Relaxed structures from a DFT study of Mg on B's site in BN (F-43m)

They can include metastable forms and reference structures, such as a clean host or a free molecule. Learned potentials proposed many of the starting structures, and made any amorphous part.

A periodic cell (B127MgN128, charge -1), relaxed in r2SCAN:
256
Lattice="-7.2192 7.2192 7.2192 7.2192 -7.2192 7.2192 7.2192 7.2192 -7.2192" pbc="T T T"
B 7.257 5.388 -5.388
B 5.387 7.258 -5.388
N 4.516 4.518 -4.517
N 8.129 4.473 -4.473
N 6.32 6.321 -4.507
N 4.472 8.13 -4.473
B 3.617 3.618 -3.617
B 7.226 3.596 -3.596
B 5.42 5.421 -3.614
B 3.595 7.227 -3.596
N 4.523 2.716 -2.715
N 8.122 2.696 -2.695
N 2.714 4.524 -2.715
N 6.32 4.512 -2.705
N 4.511 6.321 -2.705
N 2.695 8.123 -2.695
B 3.623 1.817 -1.816
B 7.22 1.801 -1.8
B 10.832 1.798 -1.798
B 1.816 3.624 -1.816
B 5.42 3.616 -1.807
B 9.026 3.604 -1.798
B 3.615 5.421 -1.807
B 7.221 5.415 -1.805
B 1.8 7.221 -1.8
B 5.414 7.222 -1.805
B 3.603 9.027 -1.798
B 1.797 10.834 -1.798
N 1.05 1.051 -1.051
N 4.515 0.906 -0.905
N 8.12 0.9 -0.899
N 11.726 0.898 -0.898
N 2.745 2.746 -0.911
N 6.317 2.708 -0.902
N 9.923 2.707 -0.898
N 0.905 4.516 -0.905
N 4.522 4.523 -0.904
N 8.121 4.512 -0.9
N 2.706 6.318 -0.902
N 6.318 6.319 -0.902
N 0.899 8.121 -0.899
N 4.511 8.122 -0.9
N 2.706 9.925 -0.898
N 0.897 11.727 -0.898
Mg -0.001 0 0
B 3.606 0 0.001
B 7.218 0 0.001
B 10.83 0 0
B 1.83 1.831 -0.039
B 5.413 1.805 -0.002
B 9.023 1.805 0.003
B -0.001 3.607 0
B 3.622 3.623 -0.008
B 7.218 3.61 0
B 1.803 5.414 -0.002
B 5.417 5.418 -0.002
B -0.001 7.219 0.001
B 3.608 7.219 0
B 1.803 9.025 0.003
B -0.001 10.831 0.001
N 4.515 -0.906 0.906
N 8.12 -0.9 0.9
N 11.726 -0.898 0.899
N 2.71 0.898 0.899
N 6.316 0.9 0.9
N 9.921 0.906 0.906
N 0.897 2.711 0.899
N 4.513 2.707 0.899
N 8.119 2.708 0.903
N -0.907 4.516 0.906
N 2.706 4.514 0.899
N 6.316 4.512 0.901
N 0.899 6.317 0.9
N 4.511 6.317 0.901
N -0.901 8.121 0.901
N 2.706 8.12 0.903
N 0.905 9.922 0.906
N -0.899 11.727 0.899
N 1.05 -1.051 1.052
N -1.053 1.051 1.052
B 3.623 -1.817 1.817
B 7.22 -1.801 1.801
B 10.833 -1.798 1.799
B 1.83 -0.039 1.831
B 5.413 -0.003 1.805
B 9.023 0.003 1.805
B -0.04 1.831 1.831
B 3.603 1.798 1.799
B 7.216 1.801 1.801
B 10.813 1.817 1.817
B -1.818 3.624 1.817
B 1.797 3.605 1.799
B 5.41 3.604 1.799
B 9.016 3.616 1.808
B -0.004 5.414 1.805
B 3.603 5.411 1.799
B 7.216 5.415 1.806
B -1.802 7.221 1.801
B 1.8 7.217 1.801
B 5.414 7.217 1.806
B 0.001 9.025 1.805
B 3.614 9.017 1.808
B -1.799 10.834 1.799
B 1.816 10.814 1.817
N 4.523 -2.716 2.716
N 8.122 -2.696 2.696
N 2.745 -0.911 2.747
N 6.317 -0.902 2.708
N 9.923 -0.898 2.707
N 0.897 0.898 2.712
N 4.513 0.898 2.707
N 8.119 0.903 2.708
N -0.912 2.746 2.746
N 2.7 2.702 2.702
N 6.314 2.696 2.696
N 9.913 2.716 2.716
N -2.717 4.524 2.716
N 0.897 4.514 2.707
N 4.503 4.504 2.696
N 8.116 4.512 2.706
N -0.904 6.318 2.708
N 2.695 6.315 2.696
N 6.312 6.313 2.704
N -2.697 8.123 2.696
N 0.901 8.12 2.708
N 4.511 8.117 2.706
N -0.899 9.925 2.708
N 2.714 9.915 2.716
B 3.617 -3.618 3.619
B 7.226 -3.596 3.597
B 1.816 -1.817 3.625
B 5.42 -1.808 3.616
B 9.026 -1.798 3.604
B -0.001 0 3.608
B 3.622 -0.008 3.623
B 7.218 0 3.61
B -1.818 1.817 3.625
B 1.797 1.798 3.605
B 5.41 1.798 3.604
B 9.016 1.808 3.616
B -3.619 3.618 3.618
B -0.009 3.623 3.623
B 3.6 3.601 3.602
B 7.21 3.596 3.597
B -1.809 5.421 3.616
B 1.797 5.411 3.604
B 5.401 5.402 3.595
B -3.597 7.227 3.597
B -0.001 7.219 3.61
B 3.595 7.211 3.597
B -1.799 9.027 3.604
B 1.807 9.017 3.616
N 4.516 -4.517 4.518
N 8.129 -4.473 4.474
N 2.714 -2.716 4.525
N 6.32 -2.705 4.513
N 0.905 -0.906 4.516
N 4.522 -0.904 4.524
N 8.12 -0.901 4.512
N -0.907 0.906 4.516
N 2.706 0.898 4.514
N 6.316 0.901 4.512
N -2.717 2.716 4.524
N 0.897 2.707 4.514
N 4.502 2.695 4.504
N 8.116 2.705 4.513
N -4.519 4.518 4.518
N -0.905 4.523 4.524
N 2.694 4.504 4.504
N 6.307 4.473 4.474
N -2.707 6.321 4.513
N 0.9 6.317 4.512
N 4.472 6.308 4.474
N -4.474 8.13 4.474
N -0.902 8.122 4.512
N 2.704 8.118 4.513
B 7.257 -5.388 5.389
B 5.42 -3.614 5.421
B 3.614 -1.808 5.421
B 7.22 -1.805 5.415
B 1.803 -0.003 5.414
B 5.417 -0.002 5.419
B -0.004 1.805 5.414
B 3.602 1.798 5.412
B 7.216 1.805 5.415
B -1.809 3.616 5.421
B 1.797 3.604 5.412
B 5.401 3.595 5.403
B -3.616 5.421 5.421
B -0.003 5.419 5.419
B 3.594 5.402 5.403
B 7.179 5.388 5.389
B -1.807 7.222 5.415
B 1.804 7.217 5.415
B 5.387 7.18 5.389
B -5.389 7.258 5.389
N 6.167 6.168 6.168
N 6.32 -4.508 6.321
N 4.511 -2.705 6.322
N 2.706 -0.903 6.319
N 6.318 -0.902 6.32
N 0.899 0.9 6.317
N 4.51 0.901 6.317
N -0.904 2.707 6.319
N 2.695 2.696 6.316
N 6.312 2.703 6.314
N -2.707 4.512 6.321
N 0.899 4.512 6.317
N 4.472 4.473 6.309
N -4.509 6.321 6.321
N -0.903 6.319 6.32
N 2.702 6.314 6.314
B 3.595 -3.596 7.228
B 1.8 -1.801 7.222
B 5.413 -1.805 7.222
B -0.001 0 7.22
B 3.608 0 7.22
B -1.802 1.801 7.222
B 1.799 1.801 7.217
B 5.414 1.805 7.217
B -3.597 3.596 7.228
B -0.001 3.61 7.22
B 3.595 3.596 7.212
B -1.807 5.415 7.222
B 1.804 5.415 7.217
B 5.387 5.388 7.181
B 5.387 -5.388 7.259
B -5.39 5.388 7.259
N 4.472 -4.473 8.131
N 2.695 -2.696 8.124
N 0.899 -0.9 8.122
N 4.511 -0.901 8.122
N -0.901 0.9 8.122
N 2.706 0.902 8.121
N -2.697 2.696 8.124
N 0.901 2.707 8.121
N 4.511 2.705 8.118
N -4.474 4.473 8.131
N -0.902 4.512 8.122
N 2.704 4.512 8.118
B 3.602 -1.798 9.027
B 1.803 0.003 9.025
B 0.001 1.805 9.025
B 3.614 1.808 9.018
B -1.799 3.604 9.027
B 1.807 3.616 9.018
N 2.706 -0.898 9.925
N 0.905 0.906 9.923
N -0.899 2.707 9.925
N 2.714 2.716 9.915
B 1.797 -1.798 10.834
B -0.001 0 10.832
B -1.799 1.798 10.834
B 1.816 1.817 10.815
N 0.897 -0.898 11.727
N -0.899 0.898 11.727

A periodic cell (B127MgN128, charge +1, net moment 2 μB), relaxed in HSEsol:
256
Lattice="-7.1687 7.1687 7.1687 7.1687 -7.1687 7.1687 7.1687 7.1687 -7.1687" pbc="T T T"
N 8.066 4.477 -4.477
N 6.274 6.268 -4.48
B 5.372 5.372 -3.583
B 8.967 5.354 -3.574
B 5.345 8.986 -3.556
B 7.161 7.129 -3.544
N 8.063 2.687 -2.687
N 6.272 4.477 -2.686
N 9.861 4.471 -2.681
N 8.077 6.238 -2.653
N 4.481 6.274 -2.69
N 4.449 9.864 -2.656
B 7.168 1.79 -1.791
B 5.379 3.581 -1.794
B 8.959 3.577 -1.787
B 3.586 5.381 -1.796
B 7.161 5.358 -1.773
B 5.372 7.167 -1.787
B 3.57 8.963 -1.779
N 4.48 0.897 -0.896
N 8.063 0.897 -0.895
N 2.718 2.702 -0.929
N 6.271 2.687 -0.895
N 9.855 2.686 -0.895
N 4.487 4.485 -0.901
N 8.064 4.472 -0.887
N 2.693 6.282 -0.902
N 6.272 6.271 -0.892
N 4.479 8.066 -0.893
N 2.679 9.857 -0.888
B 7.168 0.004 0.005
B 1.826 1.788 -0.045
B 5.377 1.791 0
B 8.959 1.791 0.001
B 12.513 1.767 -0.027
B 3.601 3.593 -0.008
B 7.166 3.579 0.006
B 10.751 3.582 0.003
B 1.798 5.399 -0.009
B 5.379 5.379 0.004
B 8.959 5.371 0.007
B 3.586 7.174 0.002
B 7.168 7.167 0.005
B 1.788 8.962 0.004
B -0.001 10.751 0
B 3.581 10.751 0.003
B 1.791 12.538 -0.004
N 13.309 0.749 0.75
N 1.076 2.871 0.714
N 4.48 -0.897 0.897
N 8.063 -0.895 0.897
N 2.686 0.897 0.898
N 6.27 0.898 0.899
N 9.854 0.894 0.895
N 4.478 2.689 0.895
N 8.063 2.686 0.898
N 11.649 2.685 0.9
N -0.895 4.485 0.897
N 2.718 4.514 0.883
N 6.271 4.479 0.898
N 9.855 4.48 0.899
N 0.897 6.276 0.893
N 4.485 6.279 0.896
N 8.063 6.272 0.898
N -0.896 8.065 0.897
N 2.687 8.066 0.897
N 0.893 9.857 0.899
N 4.48 9.856 0.897
N 2.688 11.646 0.897
N 0.893 13.435 0.897
B 7.168 -1.791 1.791
B 1.826 -0.046 1.789
B 5.377 0 1.792
B 8.959 0.001 1.791
B 12.514 -0.028 1.768
Mg 0.031 1.792 1.793
B 3.59 1.792 1.793
B 7.167 1.792 1.793
B 10.75 1.792 1.793
B 1.826 3.63 1.796
B 5.377 3.585 1.794
B 8.959 3.583 1.794
B -0.002 5.385 1.792
B 3.599 5.395 1.8
B 7.168 5.376 1.794
B -1.793 7.17 1.793
B 1.792 7.173 1.792
B 5.38 7.173 1.795
B -0.001 8.961 1.793
B 3.584 8.961 1.793
B 1.792 10.749 1.793
B -1.793 10.751 1.792
B -0.002 12.537 1.793
N 8.063 -2.688 2.687
N 2.718 -0.93 2.703
N 6.271 -0.895 2.687
N 9.855 -0.896 2.687
N 4.478 0.895 2.69
N 8.063 0.898 2.687
N 11.649 0.899 2.685
N 2.686 2.687 2.688
N 6.27 2.686 2.687
N 9.854 2.69 2.69
N 0.893 4.487 2.688
N 4.48 4.481 2.688
N 8.063 4.48 2.688
N -0.898 6.275 2.69
N 2.688 6.275 2.688
N 6.272 6.272 2.689
N -2.689 8.065 2.688
N 0.893 8.065 2.687
N 4.48 8.065 2.688
N -0.896 9.856 2.688
N 2.687 9.856 2.688
N -1.028 2.835 2.836
N 1.077 0.713 2.872
B 5.379 -1.795 3.582
B 8.959 -1.787 3.578
B 3.601 -0.009 3.594
B 7.166 0.005 3.579
B 10.751 0.002 3.582
B 1.826 1.796 3.63
B 5.377 1.793 3.585
B 8.959 1.794 3.584
B -0.034 3.623 3.623
B 3.588 3.59 3.591
B 7.168 3.58 3.581
B 10.739 3.592 3.593
B -1.802 5.391 3.594
B 1.791 5.383 3.589
B 5.377 5.374 3.583
B 8.956 5.378 3.583
B -0.001 7.17 3.585
B 3.581 7.171 3.583
B 7.167 7.168 3.583
B -1.789 8.958 3.581
B 1.788 8.96 3.582
B -0.001 10.748 3.587
B 3.586 10.747 3.583
N 8.066 -4.477 4.477
N 6.272 -2.687 4.478
N 9.861 -2.682 4.471
N 4.487 -0.901 4.486
N 8.064 -0.888 4.473
N -0.895 0.896 4.485
N 2.718 0.882 4.515
N 6.271 0.897 4.48
N 9.855 0.898 4.48
N 0.893 2.687 4.487
N 4.48 2.687 4.481
N 8.063 2.687 4.48
N -0.903 4.518 4.519
N 2.684 4.479 4.48
N 6.271 4.47 4.471
N 9.848 4.485 4.486
N -2.695 6.281 4.486
N 0.893 6.276 4.482
N 4.474 6.267 4.473
N 8.062 6.271 4.478
N -0.897 8.065 4.481
N 2.679 8.065 4.473
N 6.27 8.064 4.479
N -2.683 9.857 4.474
N 4.479 9.856 4.479
B 5.372 -3.583 5.372
B 8.967 -3.575 5.355
B 3.586 -1.797 5.381
B 7.161 -1.774 5.359
B 1.798 -0.01 5.399
B 5.379 0.003 5.379
B 8.959 0.007 5.372
B -0.002 1.791 5.385
B 3.599 1.799 5.395
B 7.168 1.794 5.376
B -1.802 3.593 5.391
B 1.791 3.589 5.384
B 5.377 3.582 5.375
B 8.956 3.583 5.379
B -3.588 5.378 5.378
B -0.003 5.393 5.394
B 3.58 5.375 5.376
B 7.165 5.36 5.36
B -1.792 7.171 5.379
B 1.788 7.17 5.375
B 5.367 7.16 5.363
B -3.57 8.954 5.359
B 3.57 8.959 5.364
N 8.077 -2.654 6.239
N 6.266 6.235 6.235
N 4.449 8.058 6.241
N 6.274 -4.481 6.269
N 4.481 -2.69 6.275
N 2.693 -0.903 6.283
N 6.272 -0.893 6.271
N 0.897 0.893 6.277
N 4.485 0.896 6.28
N 8.063 0.897 6.272
N -0.898 2.689 6.275
N 2.688 2.687 6.276
N 6.272 2.688 6.273
N -2.695 4.485 6.281
N 0.893 4.482 6.276
N 4.474 4.472 6.268
N 8.062 4.477 6.272
N -4.484 6.273 6.274
N -0.898 6.283 6.283
N 2.679 6.268 6.268
B 7.161 -3.545 7.13
B 7.135 7.13 7.131
B 5.372 -1.788 7.168
B 3.586 0.001 7.175
B 7.168 0.004 7.168
B -1.793 1.792 7.171
B 1.792 1.792 7.173
B 5.38 1.795 7.173
B -0.001 3.585 7.171
B 3.581 3.582 7.171
B -1.792 5.378 7.171
B 1.788 5.375 7.171
B 5.367 5.362 7.16
B -3.581 7.162 7.163
B 3.57 7.161 7.161
N 4.479 -0.894 8.066
N -0.896 0.897 8.066
N 2.687 0.896 8.066
N 0.893 2.686 8.065
N 4.48 2.688 8.066
N -0.897 4.48 8.065
N 2.679 4.472 8.065
N 6.27 4.478 8.064
N 4.449 6.24 8.058
B 5.345 -3.557 8.987
B 3.57 -1.779 8.964
B 1.788 0.003 8.962
B -0.001 1.792 8.961
B 3.584 1.792 8.961
B -1.789 3.58 8.959
B 1.788 3.581 8.961
B -3.57 5.358 8.954
B 3.57 5.364 8.959
N 4.449 -2.656 9.864
N 2.679 -0.888 9.857
N 0.893 0.898 9.857
N -0.896 2.688 9.857
N 2.687 2.688 9.856
N -2.683 4.474 9.858
N 4.479 4.478 9.856
B 1.792 1.792 10.749
B -0.001 3.586 10.749
B 3.586 3.583 10.748
B 3.581 0.002 10.751
B -1.793 1.792 10.752
N 2.688 0.897 11.647
B 1.791 -0.005 12.539
B -0.002 1.793 12.537
N 0.893 0.897 13.435

A periodic cell (B127MgN128, net moment 1 μB), relaxed in HSEsol:
256
Lattice="-7.1687 7.1687 7.1687 7.1687 -7.1687 7.1687 7.1687 7.1687 -7.1687" pbc="T T T"
B 5.337 7.16 -5.338
N 4.483 4.483 -4.483
N 6.273 6.274 -4.476
N 8.07 4.443 -4.442
N 4.446 8.079 -4.447
B 3.588 3.588 -3.589
B 7.172 3.568 -3.57
B 5.376 5.373 -3.582
B 3.566 7.163 -3.567
N 4.489 2.694 -2.694
N 8.064 2.678 -2.677
N 2.693 4.49 -2.694
N 6.274 4.48 -2.686
N 4.479 6.274 -2.686
N 2.68 8.066 -2.68
B 3.597 1.801 -1.802
B 7.168 1.788 -1.788
B 1.802 3.597 -1.802
B 5.38 3.588 -1.792
B 8.959 3.581 -1.789
B 3.586 5.379 -1.791
B 7.168 5.377 -1.792
B 1.786 7.167 -1.787
B 5.374 7.169 -1.789
B 3.578 8.961 -1.784
B 1.787 10.755 -1.787
N 1.036 1.05 -1.036
N 4.483 0.898 -0.898
N 8.064 0.894 -0.893
N 11.644 0.895 -0.894
N 2.725 2.726 -0.902
N 6.273 2.688 -0.895
N 9.854 2.689 -0.894
N 0.896 4.482 -0.897
N 4.49 4.491 -0.896
N 8.063 4.481 -0.896
N 2.687 6.273 -0.895
N 6.273 6.275 -0.896
N 0.894 8.064 -0.894
N 4.479 8.064 -0.895
N 2.687 9.855 -0.893
N 0.891 11.648 -0.892
Mg -0.012 0.011 0.011
B 3.584 -0.001 0
B 7.168 0 0
B 10.748 0 0
B 1.827 1.821 -0.035
B 5.376 1.792 -0.001
B 8.957 1.793 0.001
B -0.001 3.588 0
B 3.599 3.598 -0.004
B 7.166 3.585 0
B 1.791 5.376 0
B 5.379 5.38 0
B -0.001 7.169 0
B 3.583 7.168 0.002
B 1.791 8.96 0.002
B -0.001 10.752 0
N 4.483 -0.899 0.899
N 8.064 -0.894 0.895
N 11.644 -0.895 0.895
N 2.691 0.893 0.893
N 6.272 0.894 0.894
N 9.853 0.899 0.9
N 0.894 2.693 0.895
N 4.482 2.688 0.894
N 8.063 2.689 0.896
N -0.9 4.483 0.9
N 2.688 4.482 0.894
N 6.272 4.48 0.895
N 0.892 6.272 0.895
N 4.479 6.273 0.895
N -0.895 8.064 0.894
N 2.687 8.063 0.896
N 0.898 9.854 0.899
N -0.894 11.645 0.893
N 1.036 -1.037 1.051
N -1.085 1.084 1.084
B 3.597 -1.802 1.802
B 7.168 -1.788 1.789
B 1.827 -0.036 1.821
B 5.376 -0.002 1.792
B 8.957 0.001 1.794
B 0.008 1.831 1.831
B 3.584 1.788 1.788
B 7.165 1.788 1.789
B 10.73 1.801 1.802
B -1.803 3.606 1.802
B 1.794 3.586 1.792
B 5.375 3.58 1.788
B 8.952 3.589 1.793
B -0.002 5.38 1.794
B 3.58 5.376 1.788
B 7.166 5.377 1.792
B -1.789 7.171 1.789
B 1.787 7.168 1.789
B 5.376 7.167 1.792
B 0.001 8.96 1.792
B 3.588 8.956 1.793
B 1.801 10.739 1.802
B -1.789 10.752 1.788
B 0.035 12.509 1.821
N 4.489 -2.695 2.695
N 8.064 -2.678 2.678
N 2.725 -0.903 2.727
N 6.273 -0.896 2.689
N 9.854 -0.894 2.689
N 0.894 0.895 2.693
N 4.482 0.893 2.689
N 8.063 0.895 2.689
N -0.912 2.721 2.722
N 2.685 2.685 2.685
N 6.271 2.679 2.679
N 9.846 2.695 2.695
N -2.696 4.49 2.695
N 0.893 4.482 2.689
N 4.473 4.474 2.679
N 8.061 4.48 2.687
N -0.897 6.273 2.689
N 2.677 6.272 2.678
N 6.269 6.27 2.685
N -2.68 8.065 2.679
N 0.895 8.064 2.689
N 4.479 8.062 2.686
N 2.694 9.847 2.695
N -0.894 9.854 2.689
B 3.588 -3.59 3.588
B 7.172 -3.57 3.569
B 1.802 -1.803 3.597
B 5.38 -1.793 3.588
B 8.959 -1.79 3.582
B -0.001 0 3.589
B 3.599 -0.005 3.599
B 7.166 -0.001 3.585
B -1.803 1.801 3.606
B 1.794 1.791 3.587
B 5.375 1.787 3.58
B 8.952 1.792 3.59
B -3.592 3.591 3.592
B 0.005 3.601 3.602
B 3.58 3.579 3.58
B 7.162 3.571 3.572
B -1.793 5.384 3.59
B 1.788 5.377 3.582
B 5.366 5.366 3.571
B -3.573 7.174 3.572
B -0.001 7.17 3.585
B 3.569 7.164 3.569
B -1.788 8.962 3.58
B 1.792 8.956 3.588
N 8.07 -4.443 4.443
N 6.264 4.447 4.447
N 4.441 6.266 4.443
N -4.448 8.072 4.447
N 4.483 -4.484 4.483
N 2.693 -2.695 4.49
N 6.274 -2.686 4.48
N 0.896 -0.897 4.482
N 4.49 -0.897 4.491
N 8.063 -0.896 4.481
N -0.9 0.899 4.484
N 2.688 0.894 4.483
N 6.272 0.895 4.481
N -2.696 2.695 4.49
N 0.893 2.689 4.483
N 4.473 2.678 4.474
N 8.061 2.686 4.481
N -4.485 4.484 4.485
N -0.898 4.488 4.488
N 2.678 4.474 4.475
N -2.688 6.275 4.481
N 0.895 6.273 4.481
N -0.896 8.064 4.481
N 2.685 8.062 4.48
B 5.347 7.133 5.341
B 5.376 -3.582 5.374
B 3.586 -1.791 5.38
B 7.168 -1.792 5.377
B 1.791 0 5.377
B 5.379 -0.001 5.381
B -0.002 1.793 5.38
B 3.58 1.788 5.376
B 7.166 1.792 5.377
B -1.793 3.589 5.384
B 1.788 3.581 5.378
B 5.366 3.57 5.367
B -3.588 5.381 5.381
B 0 5.381 5.382
B 3.571 5.366 5.366
B 7.138 5.351 5.351
B -5.352 7.199 5.351
B -1.793 7.17 5.377
B 1.791 7.168 5.377
B 3.581 8.96 5.374
N 6.117 6.132 6.132
N 6.273 -4.476 6.274
N 4.479 -2.686 6.275
N 2.687 -0.896 6.273
N 6.273 -0.896 6.276
N 0.892 0.894 6.273
N 4.479 0.895 6.273
N -0.897 2.689 6.274
N 2.677 2.678 6.272
N 6.269 2.685 6.27
N 4.441 4.443 6.266
N -2.688 4.48 6.275
N 0.895 4.481 6.273
N -4.48 6.276 6.277
N -0.897 6.274 6.274
N 2.686 6.271 6.272
B 5.347 5.34 7.133
B 5.337 -5.338 7.16
B 3.566 -3.567 7.163
B 1.786 -1.787 7.168
B 5.374 -1.789 7.17
B -0.001 0 7.169
B 3.583 0.001 7.169
B -1.789 1.788 7.171
B 1.787 1.788 7.168
B 5.376 1.792 7.167
B -3.573 3.571 7.174
B -0.001 3.585 7.17
B 3.569 3.568 7.164
B -5.352 5.351 7.199
B -1.793 5.377 7.171
B 1.791 5.377 7.169
N 4.446 -4.447 8.08
N 2.68 -2.681 8.066
N 0.894 -0.895 8.065
N 4.479 -0.895 8.065
N -0.895 0.894 8.065
N 2.687 0.896 8.064
N -2.68 2.679 8.066
N 0.895 2.688 8.064
N 4.479 2.686 8.062
N -4.448 4.447 8.073
N -0.896 4.48 8.065
N 2.685 4.48 8.063
B 3.578 -1.785 8.961
B 1.791 0.002 8.961
B 0.001 1.792 8.961
B 3.588 1.793 8.956
B -1.788 3.58 8.962
B 1.792 3.588 8.957
B 3.581 5.373 8.96
N 2.694 2.694 9.847
N 2.687 -0.894 9.856
N 0.898 0.898 9.854
N -0.894 2.688 9.855
B 1.801 1.801 10.739
B 1.787 -1.788 10.756
B -0.001 -0.001 10.753
B -1.789 1.788 10.753
N 0.891 -0.892 11.648
N -0.894 0.893 11.645
B 0.035 1.821 12.509
